Simulation summary

| Crystal | System | Method | Remark | Result |
|---|---|---|---|---|
| α-cristobalite SiO₂(101) with a single-silanol surface concentration of 4.9 × 10¹⁴ cm⁻² | reaction O-Ti(OtBu)3* + H2O → O-Ti(OH)(OtBu)2* + tBuOH (co-reactant's ligand exchange; following O-H* + Ti(OtBu)4 → O-Ti(OtBu)3* + tBuOH; the grafted Ti is bonded to one O of the surface), simulation box cross-sectional area: 1.63 nm2 | rev-vdW-DF2//r²SCAN+rVV10 | r2SCAN+rVV10 missed its lab check on barriers; a higher saddle may lie on the way | intrinsic activation energy (adsorbed state to transition state) 0.59 eV; E(TS) − E(separated reactants) -0.12 eV; E(TS) − E(adsorbed products) 0.16 eV; largest energy rise from any state to any later state along the reaction coordinate, including product desorption 0.97 eV |
| clean m-HfO₂(001) | C atom (bonded to H, 2 C and Hf; one of 5 alike) of intact adsorbed HfCp(NMe2)3, adsorbed at a surface density of 0.95 × 10¹⁴ per cm² | r²SCAN ΔSCF on r²SCAN+rVV10 geometries | not checked against measurements; the surface is metastable, as it has a lower form; partly dissociated, with a bond stretched by over 18%; a bond of the surface opens | C 1s core-level shift (CLS) referenced to the C atom with H, 2 C and Hf neighbors in an isolated HfCp(NMe2)3 molecule -0.32 eV; initial-state part of the C 1s shift (relative to C bonded to H, 2 C and Hf in gaseous HfCp(NMe2)3) 0.64 eV; final-state (screening) contribution to the C 1s core-level binding-energy shift relative to C bonded to H, 2 C and Hf in gaseous HfCp(NMe2)3 -0.96 eV |